When monoclinic BaSr6Mg2 (C2/m) is calculated with DFT-r2SCAN, the formation energy is 0.00 eV per atom. When K3NbO3S (P21/m) is calculated with DFT-r2SCAN, the formation energy is -2.19 eV per atom. We ran r²SCAN+rVV10 on tetragonal FeInO (P4/mmm) and found that its formation energy is -0.67 eV per atom. As measured, LiAlSiO4 (eucryptite) has a formation enthalpy of -2115 kJ/mol (298 K). We ran DFT-r2SCAN on alpha-eucryptite (LiAlSiO4) and found that its formation energy is -3.04 eV per atom. When Rb3Y3SnSe8 (R-3m) is calculated with r²SCAN+rVV10, the formation energy is -1.69 eV per atom. We ran DFT-r2SCAN on Sr2Pd6P (C2/m) and found that its formation energy is -0.64 eV per atom. We ran DFT-r2SCAN on Sc4Zr (Cmmm) and found that its formation energy is 0.07 eV per atom. When triclinic C28H24Co2N6O12 (P-1) is calculated with r²SCAN+rVV10, the formation energy is -0.40 eV per atom. When orthorhombic ordered Sr0.25Ca0.75 (Pmm2) is calculated with DFT-r2SCAN, the formation energy is -0.01 eV per atom. We ran DFT-r2SCAN on NbMnPd6 (P4/mmm) and found that its formation energy is -0.45 eV per atom. We ran DFT-r2SCAN on BaMg2Tl2 (I4/mmm) and found that its formation energy is -0.35 eV per atom. We ran DFT-r2SCAN on tetragonal La2MgRh2 (P4/mbm) and found that its formation energy is -0.63 eV per atom. We ran DFT-r2SCAN on 9R-BaRhO3 and found that its formation energy is -1.86 eV per atom. When Fr2Th(AsO4)2 (I41/amd) is calculated with DFT-r2SCAN, the formation energy is -2.26 eV per atom. We ran DFT-r2SCAN on WFe2Be (Fm-3m) and found that its formation energy is 0.11 eV per atom. We ran DFT-r2SCAN on Ba3Sr4Ca (Immm) and found that its formation energy is -0.01 eV per atom. When tetragonal Mg30MnSnO32 (P4/mmm) is calculated with r²SCAN+U, the formation energy is -2.90 eV per atom. We ran r²SCAN+rVV10 on monoclinic C9H10O3 (P2_1) and found that its formation energy is -0.32 eV per atom. We ran DFT-r2SCAN on trigonal CoNi3Cu2 (P-3m1) and found that its formation energy is 0.05 eV per atom. We ran r²SCAN+rVV10 on monoclinic FrPtP (P2_1/c) and found that its formation energy is -0.67 eV per atom. We ran r²SCAN+U+rVV10 on rhombohedral MgMnI4 (R-3m) and found that its formation energy is -1.03 eV per atom. When triclinic NaC4N3 (P-1) is calculated with DFT-r2SCAN, the formation energy is 0.12 eV per atom. We ran DFT-r2SCAN on tetragonal Zr2CoNiSb2 (I-42d) and found that its formation energy is -0.72 eV per atom. When orthorhombic ScVPt2Sn2 (Pmn2_1) is calculated with DFT-r2SCAN, the formation energy is -0.82 eV per atom.